formula; system; functional; remark; result
amorphous-phase Ga₂O₃; "Ga atom (bonded to 4 O; to 5 O without the defect; 1.98 Å from the defect) at an O vacancy (charge +2; the missing O was bonded to 4 Ga; nearest metals Ga at 2.0 Å, Ga at 2.1 Å, Ga at 2.5 Å, Ga at 2.7 Å and Ga at 3.1 Å)"; r2SCAN meta-GGA; "such values missed their lab check; a learned potential made the glass"; "NQCC C_Q for Ga-71 -22.7 MHz; EFG asymmetry parameter η 0.84"
In-Ga-Zn oxide (amorphous, 1:1:2 metal atomic ratio); "Ga atom (bonded to 4 O; 3.89 Å from the defect) (the higher in coupling of 2 such) at an O vacancy holding one H (charge +1; as H on metal; the missing O was bonded to 1 In and 2 Zn; nearest metals Zn at 1.9 Å, Zn at 1.9 Å, In at 2.8 Å, Ga at 3.2 Å and Ga at 3.4 Å)"; r2SCAN meta-GGA; "such values missed their lab check; a learned potential made the glass"; "NQCC C_Q for Ga-71 28.4 MHz; EFG asymmetry parameter η 0.48"
indium gallium oxide (amorphous, 1 In per 2 Ga); "Ga atom (bonded to 4 O; 3.94 Å from the defect) at interstitial H (charge +1; as a hydroxyl; nearest metals Ga at 2.2 Å, Ga at 2.4 Å, Ga at 2.7 Å, Ga at 2.7 Å and Ga at 2.8 Å)"; LAK on r2SCAN geometries; "such values missed their lab check; a learned potential made the glass; includes a lasting rearrangement of the glass"; NQCC C_Q for Ga-71 21.4 MHz
In-Ga-Zn oxide (amorphous, 3:1:1 metal atomic ratio); Ga atom (bonded to 5 O at 1.86 to 2.05 Å), non-defective cell, melt-quench realization 5; HSE06 on r2SCAN geometries; "such values missed their lab check; a learned potential made the glass"; NQCC C_Q for Ga-71 -6.9 MHz
In-Ga-Zn oxide (amorphous, 4:2:3 metal atomic ratio); "Ga atom (bonded to 4 O; 3.57 Å from the defect) at interstitial H (charge -1; as a hydroxyl; nearest metals Zn at 2.4 Å, In at 2.7 Å, In at 2.8 Å, In at 2.8 Å and Ga at 3.4 Å)"; LAK on r2SCAN geometries; "such values missed their lab check; a learned potential made the glass; it may ionize in a larger cell; metals trap two of the electrons, and in HSE06 such forms are almost never as stable as charge +1; includes a lasting rearrangement of the glass"; NQCC C_Q for Ga-71 10.5 MHz
In-Ga-Zn oxide (amorphous, 3:2:1 metal atomic ratio); "Ga atom (bonded to 4 O; 3.34 Å from the defect) at interstitial H (charge +1; as a hydroxyl; nearest metals In at 2.5 Å, In at 2.5 Å, In at 2.6 Å, In at 3.1 Å and Ga at 3.3 Å)"; HSE06 on r2SCAN geometries; "such values missed their lab check; a learned potential made the glass"; NQCC C_Q for Ga-71 22.1 MHz
indium gallium oxide (amorphous, 1 In per 5 Ga); "Ga atom (bonded to 4 O; 3.17 Å from the defect) at interstitial H (charge -1; as H on metal; nearest metals Ga at 1.7 Å, Ga at 1.8 Å, Ga at 2.7 Å, Ga at 3.2 Å and Ga at 3.2 Å)"; r2SCAN meta-GGA; "such values missed their lab check; a learned potential made the glass; usually not the lowest form at this charge"; "NQCC C_Q for Ga-71 -22.5 MHz; EFG asymmetry parameter η 0.16"
In-Ga-Zn oxide (amorphous, 1:4:1 metal atomic ratio); "Ga atom (bonded to 5 O; 3.66 Å from the defect) at interstitial H (charge +1; as a hydroxyl; nearest metals Zn at 2.4 Å, In at 2.7 Å, In at 2.8 Å, Zn at 2.9 Å and Ga at 3.2 Å)"; HSE06 on r2SCAN geometries; "such values missed their lab check; a learned potential made the glass"; NQCC C_Q for Ga-71 9.9 MHz
In-Ga-Zn oxide (amorphous, 1:2:1 metal atomic ratio); "Ga atom (bonded to 4 O; 2.88 Å from the defect) at an O vacancy (charge +2; the missing O was bonded to 2 Ga and 1 Zn; nearest metals Ga at 2.5 Å, Zn at 2.7 Å, Ga at 2.7 Å, Ga at 2.9 Å and Ga at 3.1 Å)"; HSE06 on r2SCAN geometries; "such values missed their lab check; a learned potential made the glass"; NQCC C_Q for Ga-71 -10.9 MHz
gallium zinc oxide (amorphous, 5 Ga per 1 Zn); "Ga atom (bonded to 5 O; 2.59 Å from the defect) at an O vacancy (charge +2; the missing O was bonded to 3 Ga; nearest metals Ga at 2.6 Å, Ga at 2.7 Å, Ga at 2.8 Å, Ga at 3.0 Å and Ga at 3.4 Å)"; HSE06 on r2SCAN geometries; "such values missed their lab check; a learned potential made the glass"; NQCC C_Q for Ga-71 35.6 MHz
amorphous In-Ga-Zn oxide (In:Ga:Zn = 2:3:1); "Ga atom (bonded to 4 O; 3.62 Å from the defect) at interstitial H (charge -1; as H on metal; nearest metals Ga at 1.7 Å, Zn at 1.7 Å, Ga at 2.5 Å, In at 3.5 Å and In at 3.6 Å)"; r2SCAN meta-GGA; "such values missed their lab check; a learned potential made the glass; usually not the lowest form at this charge; includes a lasting rearrangement of the glass; the sign means little, as η is near 1"; "NQCC C_Q for Ga-71 -23.3 MHz; EFG asymmetry parameter η 0.97"
gallium zinc oxide (amorphous, 2 Ga per 1 Zn); "Ga atom (bonded to 4 O; 3.51 Å from the defect) at an O vacancy with one H 2.8 Å away (charge -1; as H on metal; the missing O was bonded to 2 Ga and 1 Zn; the metals nearest to the vacant site are Ga at 1.5 Å, Ga at 1.5 Å, Zn at 2.6 Å, Ga at 3.5 Å and Zn at 3.5 Å)"; r2SCAN meta-GGA; "such values missed their lab check; a learned potential made the glass; metals trap two of the electrons"; "NQCC C_Q for Ga-71 9.1 MHz; EFG asymmetry parameter η 0.19"
amorphous In-Ga-Zn oxide (In:Ga:Zn = 2:1:2); "Ga atom (bonded to 5 O; 3.07 Å from the defect) at an O vacancy (charge +2; the missing O was bonded to 2 In and 1 Zn; nearest metals In at 1.7 Å, In at 2.4 Å, Zn at 2.8 Å, Ga at 3.1 Å and Zn at 3.5 Å)"; HSE06 on r2SCAN geometries; "such values missed their lab check; a learned potential made the glass; the sign means little, as η is near 1"; NQCC C_Q for Ga-71 15.2 MHz
indium gallium oxide (amorphous, 2 In per 1 Ga); Ga atom (bonded to 5 O at 1.83 to 2.29 Å), non-defective cell, melt-quench realization 5; r2SCAN meta-GGA; "such values missed their lab check; a learned potential made the glass"; "NQCC C_Q for Ga-71 14.9 MHz; EFG asymmetry parameter η 0.79"
gallium zinc oxide (amorphous, 1 Ga per 2 Zn); "Ga atom (bonded to 4 O; 1.92 Å from the defect) at an O vacancy (charge +2; the missing O was bonded to 1 Ga and 2 Zn; nearest metals Ga at 1.9 Å, Zn at 2.6 Å, Zn at 3.0 Å, Ga at 3.0 Å and Zn at 3.6 Å)"; r2SCAN meta-GGA; "such values missed their lab check; a learned potential made the glass"; "NQCC C_Q for Ga-71 25.1 MHz; EFG asymmetry parameter η 0.42"
indium gallium oxide (amorphous, 1 In per 1 Ga); "Ga atom (bonded to 4 O; 3.88 Å from the defect) at interstitial H (charge -1; as a hydroxyl; nearest metals Ga at 2.3 Å, Ga at 2.5 Å, In at 2.6 Å, Ga at 2.6 Å and In at 2.9 Å)"; r2SCAN meta-GGA; "such values missed their lab check; a learned potential made the glass; metals trap two of the electrons, and in HSE06 such forms are almost never as stable as charge +1; includes a lasting rearrangement of the glass; the sign means little, as η is near 1"; "NQCC C_Q for Ga-71 -12.9 MHz; EFG asymmetry parameter η 0.99"